Simulation summary

Within r2SCAN, rhombohedral K<sub>2</sub>Pd<sub>2</sub>Ge (space group R-3m) is found to have an atomic volume of 33.8 Å³/atom.
Within r2SCAN, NaSrLaZn3O6 (space group P212121) is found to have an atomic volume of 13.2 Å³/atom.
Within r²SCAN+rVV10, CsKZn2As2 (space group P-3m1) is found to have a rigidity modulus of 26 GPa and a modulus of elasticity in tension of 63 GPa.
Within the bands' velocities (r²SCAN, with PBEsol's spin-orbit correction), Ta2W3Sb2 (space group I4/mmm) (spin-orbit: if heavy) is found to have a Drude plasma energy at the r2SCAN level, with any correction for the spin-orbit interaction of 2.63 eV.
Within r²SCAN+rVV10, tetragonal ScTiN<sub>2</sub> (space group P4/nmm) is found to have a theoretical density of 4.87 g/cc, a formation energy with respect to competing phases of 24 meV/atom, an E<sub>coh</sub> per atom of 6.80 eV atom⁻¹ and a D(E<sub>F</sub>) of 0.25 per eV per atom.
Within r²SCAN+rVV10, alpha-germanium monosulfide is found to have a net magnetic moment μ of 0.00 μB/atom.
Within r2SCAN, trigonal BeZrN<sub>2</sub> (space group P3m1) is found to have an atomic volume of 10.7 Å³/atom.
Within r2SCAN, SrMo2O7 (space group C2/c) is found to have a net magnetic moment μ of 0.00 μB/atom.
triclinic BiGa<sub>2</sub>Ge<sub>4</sub>SbTe<sub>12</sub> (space group P1) was studied in r²SCAN+rVV10, where its theoretical density equals 6.10 g/cc, its formation energy with respect to competing phases equals 30 meV/atom and its E<sub>coh</sub> per atom equals 3.04 eV atom⁻¹.
RhO2 (space group P42/mnm) was studied in r²SCAN, for the best-conducting or the mean polarisation (remark: above a zero of ε1 at 0.95 eV that is too damped to count), where its lowest plasmon energy (best-conducting or mean polarization) equals 10.09 eV.
In the lab, In0.25Ga0.75As (alloy, F-43m) shows a band gap of 1.18 eV (film, strained on GaAs, optical measurement). Within r²SCAN+rVV10, InGa3As4 (space group P-43m) is found to have a calculated VBM–CBM gap of 0.62 eV.
Al2SiSe (space group I-42d) (temperature: 300, grain: 20) was studied in r²SCAN+rVV10, where its lattice thermal conductivity along the c axis at 300 K (BTE, r2SCAN) equals 17.89 W/m·K.
trigonal CaAlZr<sub>6</sub>N<sub>8</sub> (space group P3m1) was studied in r²SCAN, for the best-conducting or the mean polarisation, where its lowest plasmon energy (best-conducting or mean polarization) equals 2.58 eV.
Experimentally, SbTeI (phase not stated) has an optical gap of 1.25 eV (along c, E parallel to c). rhombohedral SbTeI (antimony telluroiodide) (space group R-3) was studied in HSE06+D3, where its calculated VBM–CBM gap equals 1.22 eV.
Within r2SCAN, the cubic YZrPd<sub>6</sub>(110) surface (space group Fm-3m) is found to have a work function φ of 3.98 eV.
monoclinic BeAl<sub>4</sub>S<sub>7</sub> (space group Cc) was studied in Boltzmann equation in the hybrid HSE06, where its HSE06 BTE fraction of phonon thermal conductivity arising from intermode tunneling at 300 K equals 1.87 %, its κ<sub>L</sub> anisotropy (max/min) at 300 K from the HSE06 phonon BTE equals 1.11, its phonon thermal conductivity κ<sub>ph</sub> in the direction where it is lowest, from the Boltzmann equation with HSE06 at 300 K equals 10.23 W/m·K, its mean relative phonon linewidth at 300 K (BTE, HSE06) equals 0.74 % and its directionally averaged HSE06 κ<sub>L</sub> at 300 K equals 10.8 W/m·K.